DFT results

formula & case & functional & remark & result \\
\hline
Pca2_1 ZrO$_{2}$ (010) slab in vacuum (6 cation layers) & polar axis along c, 2 HCl adsorbed on each surface per 27 Å² cell & HSE06 on r²SCAN+rVV10 geometries & not checked against measurements; sensitive to the arrangement of H; the k-mesh can miss a band edge & electron affinity (from the bulk band edge, mean of both faces) 4.02 eV \\
a free-standing (-111) film of 5 cation layers cut from monoclinic (P21/c) HfO2 & with 5 H2O taken up on each face per 44 Å² cell & one-shot HSE06 on r²SCAN+rVV10 orbitals and geometries & not checked against measurements; some molecules are loosely bound and turn easily; sensitive to the arrangement of H; the k-mesh can miss a band edge & electron affinity (from the bulk band edge, mean of both faces) 1.53 eV \\
freestanding (-111)-oriented monoclinic Hf$_{0.5}$Zr$_{0.5}$O$_{2}$ (P21/c) thin film with a thickness of 5 cation layers & ordered in alternate Hf and Zr planes, surface peroxide formed by adding 1 O per face to a 44 Å² cell & r²SCAN+rVV10 & not checked against measurements; the k-mesh can miss a band edge & electron affinity (from the bulk band edge, face with the higher vacuum level) 3.16 eV; electron affinity (from the bulk band edge, face with the lower vacuum level) 3.13 eV \\